Computed values

crystal	system	method	remark	binding energy (positive if bound) relative to interstitial H 5.6 Å into the amorphous HfO2 (Fermi level at the VBM of monolayer WS2) [eV]	binding energy (positive if bound) relative to interstitial H 5.6 Å into the amorphous HfO2 (Fermi level at mid-gap of monolayer WS2) [eV]	binding energy (positive if bound) relative to interstitial H 5.6 Å into the amorphous HfO2 (Fermi level at the CBM of monolayer WS2) [eV]
O dangling bond (backed by three Hf) with added H near the interface of amorphous HfO2 on monolayer WS2	at a depth of 1.9 Å in amorphous HfO2 from interface 1	r2SCAN+rVV10	one site in one model; a lower structure may be missing; not checked against measurements	0.07	0.07	0.07